Calculated properties

Calculations on an In atom (with a share of the trapped electrons; neighbours O at 2.07, 2.19, 2.33 and 2.43 Å; nearest metal In at 2.92 Å; 2.65 Å from the defect) at interstitial H (charge -1; as a hydroxyl; nearest metals Zn at 2.4 Å, Ga at 2.6 Å, In at 2.6 Å, In at 2.9 Å and Zn at 3.2 Å) in InGaZnO4 (amorphous) with HSE06 ΔSCF on r²SCAN geometries (remark: not checked against measurements; a learned potential made the glass; it may ionize in a larger cell; metals trap two of the electrons, and in HSE06 such forms are almost never as stable as charge +1; includes a lasting rearrangement of the glass; without the cell's charged background, about 0.2 eV higher per unit of positive charge) yield an In 3d chemical shift in binding energy, referenced to the average of all In sites in the defect-free film of -0.68 eV.
With rev-vdW-DF2//r²SCAN+rVV10, we obtain for the reaction O-H* + RuO4 → O-RuO3(OH)* at a full inhibitor layer of benzotriazole (bound by benzotriazole + OH* → C6H4N3* + H2O; 2.1 per nm²) on amorphous SiO2 with 4.1 OH per nm² (1.45 nm² cell) (remark: not checked against measurements; one patch of a glass that a learned potential made; the slab has a lower form) a transition-state energy referenced to the reactants at infinite separation of 0.98 eV, an activation energy from the adsorbed state of 1.49 eV, a ΔE‡ shift of the TS level by the inhibitor (inhibited − uninhibited, best site on each) of 0.27 eV and a reaction energy from the separated reactants to the adsorbed products of 0.80 eV.